## In$_3$Al$_2$P$_3$Sb$_2$(11$\bar{2}$0) (space group R3m), 8.4 Å thin film
PBEsol results
ionization potential: 5.04 eV

## Ir2ZnGa (space group P4/mmm), neutral Ga vacancy, 32-atom cell, from the pure elements
HSE06 results
remark: doubtful: it includes the strain energy of another functional's geometry
defect formation energy: 3.81 eV